r2SCAN (VASP, unrelaxed) run on Ga substituting for Si in atomic layer 2 of the interface between amorphous Ti0.50Si0.50 and Si (site 2, coordinated by 1 Ti and 4 Si, sample 7) finished: segregation energy ΔE_seg vs. bulk = -0.75 eV, n-SBH change = 0.207 eV
PET-MAD (a learned potential, unrelaxed) run on B for Si in the film (site 11, with 7 Ti and 2 Si as neighbours) at a contact of amorphous Ti0.50Si0.50 on Si, sample 7 finished: segregation energy ΔE_seg vs. bulk = -0.674 eV
PET-MAD (a learned potential, unrelaxed) run on As dopant occupying the Ge position surrounded by 8 Ti and 1 Si within amorphous Ti0.62(Si,Ge)0.38 in contact with Si0.5Ge0.5 (site 7 of sample 1) finished: segregation energy ΔE_seg vs. bulk = -0.895 eV
r2SCAN (VASP, relaxed, k points: 4) run on selenium dopant replacing silicon at film site 10, next to 7 Ti and 2 Si atoms, in sample 21 of an amorphous Ti0.50Si0.50 contact to silicon finished: segregation energy ΔE_seg vs. bulk = -1.40 eV, n-SBH change = -0.0578 eV, volume expansion caused by the dopant = 4.93 Å3
HSE06 with spin–orbit coupling run on Sb substituting for Ge in plane 4 (site 3, 2 Ge and 2 Si neighbors) at the a-Ti0.50(Si,Ge)0.50/Si0.5Ge0.5 interface, sample 22 finished: segregation energy ΔE_seg vs. bulk = -0.524 eV, n-SBH change = -0.685 eV
PET-MAD (a learned potential, unrelaxed) run on indium substituted for silicon at site 1 (next to 2 Ti and 3 Si) in atomic layer 1 of wide sample 1 of an amorphous Ti0.50Si0.50 contact on silicon finished: segregation energy ΔE_seg vs. bulk = -0.059 eV
r2SCAN (VASP, relaxed, force limit: 0.01) run on S for Ge in plane 3 (site 7, with 2 Ge and 2 Si as neighbours) at a contact of amorphous Ti0.50(Si,Ge)0.50 on Si0.5Ge0.5, wide sample 1 finished: segregation energy ΔE_seg vs. bulk = -1.64 eV, n-SBH change = -0.377 eV, volume expansion caused by the dopant = 2.26 Å3
HSE06 with spin–orbit coupling run on Si-site Se at the junction of amorphous Ti0.50(Si,Ge)0.50 with Si0.5Ge0.5 (sample no. 11, layer 1, site no. 1, local environment: 2 Ge, 2 Si) finished: segregation energy ΔE_seg vs. bulk = -1.41 eV, n-SBH change = -0.299 eV
r2SCAN (VASP, relaxed, spin orbit: False) run on tin dopant replacing silicon at film site 7, next to 7 Ti and 3 Si atoms, in sample 2 of an amorphous Ti0.62Si0.38 contact to silicon finished: segregation energy ΔE_seg vs. bulk = 0.989 eV, n-SBH change = 0.00216 eV, volume expansion caused by the dopant = 15.3 Å3
PET-MAD (a learned potential, unrelaxed) run on sample 16 of the junction between amorphous Ti0.50(Si,Ge)0.50 and the underlying Si0.5Ge0.5 with one Ga atom in an interstice of the film (site 1, coordination shell of 3 Ti, 3 Ge and 2 Si) finished: segregation energy ΔE_seg vs. bulk = 0.873 eV